Simulation summary

Formula & Space group & Method & Magnetic moment [μB/atom] \\
\hline
intermetallic Zr$_{6}$WRe$_{2}$ & No. 63 & revTPSS & 0.00 \\